## GeBrAt (space group P3m1, trigonal), neutral vacancy on the Ge sublattice, 27-atom cell, from the pure elements
r2SCAN+rVV10 results
remark: doubtful
ΔE_f: 1.3 eV

## Pb6S2SeTe3 (space group C2), neutral Se-on-S antisite (site 1 of 2), 36-atom cell, from the pure elements
vdW-DF2 results
remark: doubtful: it includes the strain energy of another functional's geometry
ΔE_f: 0.4 eV